a 3-atom In cluster on β-Si3N4(10-10) with 4.5 NH2 and 4.5 NH per nm², lowest flat-lying form by r2SCAN+rVV10 (remark: the flat form isn't level) -> closest In···In contact within the cluster 2.84 Å, shortest adsorbate–N(surface) distance 2.35 Å, total Bader charge of the cluster -0.03 e, net Hirshfeld spin moment of the cluster 0.9 Bohr magnetons, binding energy of the cluster to the surface, relative to the free cluster in the same frozen geometry (positive if bound) 1.65 eV
In6 adsorbed on single-layer 1T-PtSe$_{2}$, lowest heaped or upright form by r2SCAN+rVV10 -> closest In···In contact within the cluster 2.94 Å, shortest adsorbate–Se(surface) distance 2.80 Å, total Bader charge of the cluster 1.41 e, net Hirshfeld spin moment of the cluster 0.0 Bohr magnetons, binding energy of the cluster to the surface, relative to the free cluster in the same frozen geometry (positive if bound) 3.42 eV
a 6-atom In cluster on bare CoSi2(111), ending in a Si-Co-Si trilayer, lowest heaped or upright form by r2SCAN+rVV10 -> closest In···In contact within the cluster 2.91 Å, shortest adsorbate–Co(surface) distance 2.69 Å, total Bader charge of the cluster 1.63 e, net Hirshfeld spin moment of the cluster 0.0 Bohr magnetons, binding energy of the cluster to the surface, relative to the free cluster in the same frozen geometry (positive if bound) 10.67 eV